* amorphous In-Ga-Zn-O (In:Ga:Zn = 3:2:1), In atom (neighbours O at 2.12, 2.15, 2.21 and 2.28 Å; H at 1.73 Å; nearest metal In at 3.28 Å; 1.73 Å from the defect) at interstitial H (charge -1; as H on metal; nearest metals In at 1.7 Å, Zn at 2.8 Å, In at 3.1 Å, Ga at 3.2 Å and Ga at 3.2 Å): DFT (r2SCAN) (remark: such values missed their lab check, which had only other elements; a learned potential made the glass; usually not the lowest form at this charge; the sign means little, as η is near 1) ¹¹⁵In quadrupolar coupling constant C_Q 476 MHz, EFG tensor asymmetry 0.93
* the gas-phase reaction AlF2I → AlF2 + I: RPBE//PBE0-D3(BJ) (remark: not checked against measurements) reaction enthalpy at 298 K 297.0 kJ/mol
* porous organosilicate glass (SiCOH) with two methyl groups to three Si (modelled as Si27C18O45H54), one Ar atom, at one cell's bottleneck, centred 2.81 Å from the nearest atom of the undisturbed glass, closest contact Ar to H 2.88 Å, at the transition state: r2SCAN+rVV10 (remark: the glass is a bond-switching model; the top is approximate, as no saddle converged) guest harm. vib. freq. (highest, glass fixed) 70 cm-1, 2nd highest harmonic vibrational wavenumber of the guest in the rigid glass 40 cm-1
* aqueous half-reaction [VOF3(H2O)2] + H⁺ + e⁻ ⇌ [VF3(OH)(H2O)2]: ωB97M-V/SMD//B3LYP-D4 with no outer waters (remark: this method missed its lab check; the method's mean absolute error on like measurements is 0.49 V) standard electrode potential relative to the standard hydrogen electrode (SHE) 0.94 V
* 6.25 cat.% Y + 6.25 cat.% Ga co-doped tetragonal ZrO2 (P42/nmc) with compensating O vacancies on 3.12% of O sites, stress-free, one quasi-random Zr28Y2Ga2O62 cell: r2SCAN+rVV10 (remark: not checked against measurements) average high-frequency dielectric constant ε_∞ 4.95
* polar o-HfO2 with 3.12% of the cations replaced by Ca and 1.56% of the O sites left vacant as compensation, clamped to the polar phase's (111) plane at -3% biaxial strain, in its own lowest orientation, one quasi-random Hf31CaO63 cell: r2SCAN+rVV10 (remark: not checked against measurements) shortest lattice parameter of the pseudocubic cell 4.984 Å, second-longest pseudocubic lattice parameter 5.006 Å, largest of the three pseudocubic cell lengths 5.169 Å
* MeNH2 adsorbed on α-quartz SiO2(0001) with 9.7 geminal silanols per nm², coverage 0.70 per nm², intact: r2SCAN+rVV10 Bader net charge on the adsorbed molecule or its fragments 0.11 e, vacuum level shift upon adsorption -0.64 eV
* otherwise bare Si(001)-(2×1) strained −1.5% in plane, reaction BH2* → BH* + H* (decomposition of an adsorbed fragment; the group's H moves to a surface Si atom that is three or more bonds from its site, and its B atom bonds to a surface Si atom that is two bonds from its site) at the two atoms of one dimer (Si-BH2 and Si-H), 2.29 nm² cell: transition-state theory on rev-vdW-DF2//r2SCAN+rVV10 (remark: r2SCAN+rVV10 missed its lab check on barriers; a lower path may exist; a state with two lone dangling bonds may have a lower, spin-polarized form; the surface rearranged as it relaxed) log10 k_IS→TS (k in s⁻¹, IS = start of the path) at 400 °C 1.5, log10 k_IS→TS (k in s⁻¹, IS = start of the path) at 600 °C 4.3, log10 k_IS→TS (k in s⁻¹, IS = start of the path) at 800 °C 6.1, log10 k_IS→TS (k in s⁻¹, IS = start of the path) at 1000 °C 7.3
* reaction MoH2Cp2* → MoH2(Cp)* + (Cp)* on Mo(321): RPBE//rev-vdW-DF2 (remark: the saddle has no imaginary mode on a rigid slab; it probably has a faster way to split; the top lies below the separated reactants or products) activation energy from the adsorbed reactant -0.04 eV, saddle-point energy with respect to the gaseous reactant -2.25 eV
* reaction of adsorbed Si2H6 with adsorbed F to form adsorbed SiH3SiH2 and adsorbed HF on the Si-terminated (10-12) facet of TaSi2: harmonic transition-state theory on r2SCAN+rVV10//rev-vdW-DF2 (remark: the same calculation in rev-vdW-DF2 missed its lab check on barriers; an adsorbate has partly split; a lower path, on which other bonds change too, may exist; a much lower path may exist) lg(k_f/s⁻¹) at 200 °C, site-normalised, unit coverages -11.1, lg(k_f/s⁻¹) at 300 °C, site-normalised, unit coverages -6.5, lg(k_f/s⁻¹) at 400 °C, site-normalised, unit coverages -3.3
* 5-layer stack of WSe2 in AbA CaC AbA BcB CaC stacking, sites lettered from the bottom, anions in capitals: rev-vdW-DF2 with spin-orbit coupling (remark: not checked against measurements) calculated E_g 0.9 eV
* single Zn impurity atom in glassy SiO2 with 1 OH group to 6 Si, charge 0, mean over cells' lowest sites: DFT (r2SCAN) (remark: this method missed its lab check; the glass is a bond-switching model) d_NN of Zn 1.48 Å
* InGaZnO4 in the amorphous phase, O atom (bonded to 1 In, 1 Ga and 1 Zn; 2.77 Å from the defect) at an O vacancy (charge +2; the missing O was bonded to 2 In and 1 Ga; nearest metals Ga at 2.4 Å, In at 2.5 Å, In at 2.5 Å, Ga at 3.0 Å and Zn at 3.1 Å): LAK on r2SCAN geometries (remark: such values missed their lab check; a learned potential made the glass) C_Q (e²qQ/h) of ¹⁷O -3.58 MHz
* gas-phase dissociative electron attachment e⁻ + Ta(OMe)2 → Ta(OMe)⁻ + OCH3: B2GP-PLYP-D3(BJ)//ωB97X-D3(BJ) (remark: not checked against measurements; a ground state's spin is unsure) thermodynamic threshold energy at 0 K 5.41 eV
* monoclinic hafnium dioxide, La-on-Hf substitution, net spin 2 μB at charge +1 and 1 μB at charge 0: HISS + one-dimensional multiphonon theory with HSE06 coupling (remark: the same atoms are lower as another defect; the host also self-traps holes; from an extrapolated curve; near or past the s-wave limit, so it only shows fast capture; such values missed their lab check badly, and real capture can be far faster) σ_p (direct multiphonon, 300 K, q = 0) 1.2e-14 cm²
* second intermediate in the aqueous cleavage of the Hf-O bond of Hf(OH)3-OSi(OH)3 (a cluster model of a silicate of Hf) by HF2⁻, 3 further explicit waters, etchant at 1 mol/L, a path on which the metal first binds the new group; at this point: with the bond whole and a new group other than water on the metal: B3LYP-D4/C-PCM d(Hf–O) for the bond to the leaving group 2.046 Å
* beta-Si3N4 (P63/m), As on Si's site, charge 0, spin 1/2, about Cs symmetry, nucleus: Si with 4 N at 1.72 to 1.74 Å, 5.87 Å from the atom with the most spin, mean of 2 alike: hybrid DFT (HSE06) (remark: this charge is never the stable one; the isotropic part lacks core polarization) eigenvalue of A(²⁹Si) closest to zero -9.72 MHz, intermediate-magnitude principal value of the ²⁹Si hyperfine tensor -9.75 MHz, largest-magnitude principal value of the ²⁹Si hyperfine tensor -11.7 MHz
* Nb + Au system (two neutral atoms in free space), lowest electronic state found: scalar-relativistic r2SCAN energy of the next electron configuration found above the lowest at 1.4 Å separation 0.32 eV, energy of the next electron configuration found above the lowest at 1.5 Å separation 0.57 eV, energy of the next electron configuration found above the lowest at 1.6 Å separation 0.71 eV, energy of the next electron configuration found above the lowest at 1.8 Å separation 0.55 eV, energy of the next electron configuration found above the lowest at 2 Å separation 0.30 eV, energy of the next electron configuration found above the lowest at 2.2 Å separation 0.17 eV
* amorphous In-Ga-Zn oxide (In:Ga:Zn = 3:1:1), O atom (bonded to 2 In, 1 Ga and 1 Zn; 2.62 Å from the defect) at interstitial H (charge -1; as H on metal; nearest metals Zn at 1.7 Å, In at 1.9 Å, Zn at 2.3 Å, In at 2.7 Å and In at 3.3 Å): DFT (r2SCAN) (remark: not checked against measurements; a learned potential made the glass; usually not the lowest form at this charge; includes a lasting rearrangement of the glass; without the cell's charged background, about 0.2 eV higher per unit of positive charge; with the core hole its sign may differ) initial-state contribution to the O 1s binding energy shift from the average over O atoms in the defect-free film 0.70 eV, initial-state O 1s core-level shift (CLS) from the same atom's binding energy in the pristine structure -0.11 eV
* CuLaGe2 (#63), r2SCAN structure, axes c < a < b: HSE06 + Boltzmann transport with a constant mean free path (remark: not checked against measurements) three-axis average of the transverse orbital MR at a field-mean free path product of 100 T nm 4.5 %, three-axis average of the transverse orbital MR at a field-mean free path product of 1000 T nm 110 %, orbital contribution to the longitudinal magnetoresistance at Bλ = 100 T nm, averaged over x, y and z 2.8 %, orbital contribution to the longitudinal magnetoresistance at Bλ = 1000 T nm, averaged over x, y and z 44 %
* Si:HfO2, tetragonal P42/nmc, 12.5% cation-site substitution, dopants ordered into adjacent cation planes in turn perpendicular to the polar-phase c axis, stress-free, Hf28Si4O64 cell: HSE06 on r2SCAN+rVV10 geometries (remark: not checked against measurements; the tetragonal cell is distorted, and is tetragonal only on average) calculated E_g (counting any defect levels) 6.3 eV
* decomposition of SiH4* to SiH3* + H* on the Co/Si termination of CoSi(100) in the presence of preadsorbed cobalt (20.5 atoms/nm²), 1.17 nm² cell: harmonic transition-state theory on RPBE//rev-vdW-DF2 (remark: the barrier may be too low, as DFT didn't follow the whole path) log10 of the reactive sticking coefficient at 300 °C 0.0
* stack of MoSe2, MoSe2 and WSe2 (bottom to top) in AbA CaC BcB stacking, sites lettered from the bottom, anions in capitals, strained to a common lattice: optB86b-vdW (remark: not checked against measurements) VBM energy with the top-side vacuum level set to zero -5.123 eV, CB edge position vs. top vacuum level -4.042 eV
* MoCp2 adsorbed on Si-terminated Mo3Si(110): RPBE//rev-vdW-DF2 (remark: the same calculation in rev-vdW-DF2 missed its lab check) formation energy, ΔE_form, using solid Mo, CH4 gas and H2 gas as references 13.53 eV